First-principles data

Q: What does DD-PBE0 on HSE06 geometries give for a carbon self-interstitial neighboring oxygen in an interstitial position in 4H-silicon carbide (4H polytype, charge -1, spin 1/2, about Cs symmetry, nucleus: C with 4 Si at 1.83 to 1.94 Å, 3.13 Å from the atom with the most spin, mean of 2 alike)?
A: The ¹³C isotropic hyperfine parameter a$_{iso}$ is 24.6 MHz, the dipolar part of the ¹³C hyperfine interaction, (A∥ − A$_{iso}$)/2 is 2.44 MHz and the net spin within the atom's Voronoi cell is 0.023 electrons.

Q: What does r2SCAN on HSE06 geometries give for substitutional copper in cubic diamond (carbon) (charge +1, spin 1, about C3v symmetry, nucleus: C with 4 C at 1.54 to 1.56 Å, 2.95 Å from the atom with the most spin, mean of 3 alike) (remark: in a test radical the isotropic part was over 25% off the all-electron value)?
A: The ¹³C isotropic hyperfine parameter a$_{iso}$ is 4.25 MHz and the dipolar part of the ¹³C hyperfine interaction, (A∥ − A$_{iso}$)/2 is -0.49 MHz.